Computed values

## Tm6Mn6As17 (I-43m, #217)
GGA-PBE results
remark: 4f levels left out
calculated gap between filled and empty bands at the mesh's k-points, which can be wider than the band gap (0 if under 0.1 eV): 0.00 eV

## BiAs (R3m, #160)
SevenNet-0 (machine-learned potential) results
formation energy: 0.0 eV per atom

## ZrScInC (P-6m2, #187), biaxially strained by -2% in the (10-10) plane
r2SCAN meta-GGA results
density of states within about 0.2 eV of the Fermi level: 0.535 states/eV per atom
energy relative to the unstrained cell: 11.72 meV/atom
mean in-plane stress, positive in tension: -5.145 GPa

## NaBiO3 (R3c, #161)
GGA-PBEsol results
remark: doubtful
lowest optical phonon at the zone centre (negative if imaginary): 80.23 cm⁻¹